At the r2SCAN on HSE06 geometries level, a Mn$_{Si}$ center in β-trisilicon tetranitride [P6$_{3}$/m] (charge -1, spin 2, about Cs symmetry, nucleus: N with 2 Si at 1.69 to 1.70 Å and 1 Mn at 1.85 Å, 1.85 Å from the atom with the most spin) shows a quadrupole coupling eQVzz/h of ¹⁴N of -2.27 MHz and a net spin on the atom (in its Voronoi cell) of 0.004 electrons.
According to PBEsol on HSE06 geometries, a Ga$_{N}$ center in gallium mononitride (charge 0, spin 1, about C3v symmetry, nucleus: N with 4 Ga at 1.92 to 1.97 Å, 3.39 Å from the atom with the most spin, mean of 3 alike) (remark: the sign means little, as η is near 1) has a quadrupole coupling eQVzz/h of ¹⁴N of 0.50 MHz.